Simulation summary

Calculations on HfO₂ (hafnium dioxide) (No. 137) (+1% equibiaxial strain in (110)) with DFT-PBEsol (remark: without LO-TO splitting) yield a highest optical phonon frequency at Γ of 668 1/cm. Measurements on unstrained HfO2 (monoclinic, P21/c) find a highest zone-centre phonon of 774 cm⁻¹ (highest Raman-active mode, Raman spectroscopy).
With DFT-PBEsol, we obtain for ordered Zr₀.₅Hf₀.₅O₂ (No. 115) (+1% equibiaxial strain in (001)) an energy difference ΔE with respect to the unstrained lattice of 3.718 meV per atom and an average in-plane stress (tensile positive) of 5.738 GPa.
Calculations on Sn2Te3S (Cm) with r²SCAN+D3(BJ) yield a distance from tellurium to the closest atom in its first coordination shell of 2.884 Å and a largest Te–ligand distance in the first coordination shell of 3.810 Å.
With DFT-PBE, we obtain for Rh2Cu (I4/mcm) (remark: doubtful: it includes the strain energy of another functional's geometry) a formation energy per atom of 0.30 eV/atom.
Calculations on PtH (Fm-3m) with revPBE yield an atomic volume of 9.3 Å3/atom.
Calculations on ordered Hf₀.₂Ti₀.₈Se₂ (No. 164) with r²SCAN+rVV10 yield an electronic density of states near the Fermi level (within about 0.4 eV) of 0.230 states/eV per atom.
With DFT-PBEsol, we obtain for Ag₂Ge₂O₃ (No. 166) (external pressure of 1.5 GPa) a dilatation ΔV/V of -1.657 %.
With HSE03, we obtain for marcasite FeS2 (Pnnm) a calculated bandgap of 1.81 eV.
Calculations on Ga₈TaTi₄Sc (No. 12) ([001] axis strained uniaxially by -1%) with DFT-PBE yield an electronic density of states near the Fermi level (within about 0.4 eV) of 0.676 states/eV per atom, an energy difference ΔE with respect to the unstrained lattice of 0.855 meV per atom and a uniaxial stress (+ tensile, − compressive) of -1.522 GPa.
With DFT-PBEsol, we obtain for delta-niobium mononitride a formation energy per atom of -1.20 eV/atom. As measured, NbN (hexagonal) has a formation enthalpy of -56.8 kcal/mol.
With Tersoff (force field), we obtain for ordered Si₀.₈₇₅Ge₀.₁₂₅ (No. 215) (-2.4% equibiaxial strain in (001)) an atomic volume of 19.8 Å3/atom.
With vdW-DF-C09, we obtain for VMg₃O₄ (No. 221) an atomic volume of 9.6 Å3/atom.
Calculations on PbMgGe₂N₄ (No. 8) (external pressure of 5 GPa) with HSE06@PBE yield a calculated lowest direct bandgap of 2.395 eV.
Calculations on ZnBaSeTe (No. 160) with DFT-PBE yield a calculated lowest direct bandgap of 1.068 eV.
With DFT-PBE, we obtain for TlPdYO₄ (No. 107) (cell parameters taken from YPdInO₄) a calculated bandgap of 0.00 eV.
Calculations on AlInO₃ (No. 155) ((101̄0) biaxial strain, ε∥ = +2%, ε⊥ = 0) with DFT-PBEsol yield an energy difference ΔE with respect to the unstrained lattice of 10.21 meV per atom and an average in-plane stress (tensile positive) of 8.024 GPa.